DFT results

Pb2H2O2ClBr (P3m1) was studied in SevenNet-0 (machine-learned potential), where its VRH shear modulus G equals 11.04 GPa, its E_VRH equals 29.92 GPa, its second-order elastic constant C11 equals 54.17 GPa, its second-order elastic constant C12 equals 28.49 GPa, its second-order elastic constant C13 equals 24.04 GPa and its second-order elastic constant C33 equals 47.96 GPa. Na6H4IBr (C2/m) was studied in PET-OMat-S (machine-learned potential), where its VRH shear modulus G equals 8.71 GPa, its E_VRH equals 22.39 GPa, its isotropic Poisson ratio (VRH) equals 0.284, its aggregate compressional wave velocity VP equals 3.495 km/s, its polycrystalline shear wave velocity equals 1.918 km/s and its Debye temperature from elastic constants equals 233.1 K. Within DFT-PBEsol, wolframite-type GaTaO₄ is found to have a VRH shear modulus G of 89.14 GPa, an E_VRH of 234.6 GPa, an isotropic Poisson ratio (VRH) of 0.316, an aggregate compressional wave velocity VP of 6.350 km/s and a polycrystalline shear wave velocity of 3.295 km/s. Within DFT-PBEsol, Sr₃BAsO₃ (No. 194) is found to have a VRH shear modulus G of 39.61 GPa, an E_VRH of 97.01 GPa, a second-order elastic constant C11 of 139.0 GPa, a second-order elastic constant C12 of 37.02 GPa and a second-order elastic constant C13 of 28.55 GPa. Within BLYP, Rb2SeBr4 (I4/mmm) is found to have a VRH shear modulus G of 3.68 GPa, an E_VRH of 9.38 GPa, a second-order elastic constant C11 of 14.19 GPa, a second-order elastic constant C12 of 3.34 GPa and a second-order elastic constant C13 of 3.58 GPa. NbWV2Si4 (Pmm2) was studied in PET-MAD-S 1.6 (machine-learned potential) (remark: doubtful: it relaxed to a cell whose proportions differ from the given one's by over 8%), where its VRH shear modulus G equals 49.05 GPa, its E_VRH equals 134.8 GPa, its isotropic Poisson ratio (VRH) equals 0.374, its aggregate compressional wave velocity VP equals 5.794 km/s, its polycrystalline shear wave velocity equals 2.600 km/s and its Debye temperature from elastic constants equals 361.9 K. Within PET-OMat-S (machine-learned potential), Mg₂HfZr₇Zn₂ (No. 107) is found to have a VRH shear modulus G of 31.53 GPa, an E_VRH of 82.24 GPa, a Γ-point frequency of the computational cell's topmost phonon branch of 218.8 1/cm, an excess enthalpy over a mechanical mixture of P4/mmm MgZr₄Zn and P4/mmm MgHf₄Zn of -2.713 meV/atom, an isotropic Poisson ratio (VRH) of 0.304 and an aggregate compressional wave velocity VP of 4.211 km/s. Ba₃MgN₂O (No. 123) was studied in DFT-PBEsol, where its VRH shear modulus G equals 25.93 GPa, its E_VRH equals 67.99 GPa, its second-order elastic constant C11 equals 91.38 GPa, its second-order elastic constant C12 equals 31.07 GPa, its second-order elastic constant C13 equals 46.58 GPa and its second-order elastic constant C33 equals 118.7 GPa. LaCoAl₅ (No. 123) was studied in MACE-MPA-0 (machine-learned potential), where its VRH shear modulus G equals 65.14 GPa, its E_VRH equals 157.2 GPa, its second-order elastic constant C11 equals 180.5 GPa, its second-order elastic constant C12 equals 39.69 GPa, its second-order elastic constant C13 equals 44.00 GPa and its second-order elastic constant C33 equals 186.7 GPa. Within SevenNet-l3i5 (machine-learned potential), Rb2AcYTe4 (P2/m) is found to have a VRH shear modulus G of 10.83 GPa, an E_VRH of 27.89 GPa, an isotropic Poisson ratio (VRH) of 0.288, an aggregate compressional wave velocity VP of 2.701 km/s, a polycrystalline shear wave velocity of 1.475 km/s and a Debye temperature from elastic constants of 141.4 K. Within rVV10, SrPbCl₂I₂ (No. 2) is found to have a VRH shear modulus G of 7.29 GPa, an E_VRH of 19.78 GPa, an isotropic Poisson ratio (VRH) of 0.356, an aggregate compressional wave velocity VP of 2.624 km/s and a polycrystalline shear wave velocity of 1.240 km/s. HfAu₅ (No. 189) was studied in PET-OMat-S (machine-learned potential), where its VRH shear modulus G equals 34.92 GPa, its E_VRH equals 96.68 GPa, its second-order elastic constant C11 equals 216.1 GPa, its second-order elastic constant C12 equals 131.7 GPa, its second-order elastic constant C13 equals 92.27 GPa and its second-order elastic constant C33 equals 197.3 GPa.